Computed values

3C-SiC crystal (F-43m) with 3.0×10²¹ phosphorus atoms per cubic centimeter incorporated on 6.25% of its carbon sites, periodic array of neutral dopants, at the undoped r2SCAN lattice, no spin-orbit coupling; r2SCAN (remark: the same calculation in HSE06 missed its lab check); optical m* for n-type carriers: 0.412 m₀; unscreened plasma frequency: 3.18 eV
3C-SiC crystal (F-43m) with 1.8×10²¹ tellurium atoms per cubic centimeter incorporated on 3.7% of its silicon sites, periodic array of neutral dopants, at the undoped r2SCAN lattice, site symmetry -43m, no spin-orbit coupling; HSE06 on r2SCAN geometries (remark: this method missed its lab check; another form is close in energy, and other methods may prefer it); optical m* for n-type carriers: 0.428 m₀; unscreened plasma frequency: 3.40 eV
Nb-doped In$_2$O$_3$ (Ia-3, 6.25% of In sites substituted, 1.9×10²¹ cm⁻³), periodic array of neutral dopants, site beside 6 O, at the undoped r2SCAN lattice, site symmetry 2, no spin-orbit coupling; HSE06 on r2SCAN geometries (remark: this method missed its lab check; another form is close in energy, and other methods may prefer it); optical m* for n-type carriers: 0.468 m₀; unscreened plasma frequency: 2.37 eV
germanium-doped R3m InGaZnO$_4$ with a dopant concentration of 3.1×10²¹ cm⁻³ (25% of the zinc sites), crystal with Ga and Zn in separate layers, periodic array of neutral dopants, at the undoped r2SCAN lattice, no spin-orbit coupling; TASK on r2SCAN geometries (remark: the same calculation in HSE06 missed its lab check); optical m* for n-type carriers: 0.707 m₀; unscreened plasma frequency: 3.46 eV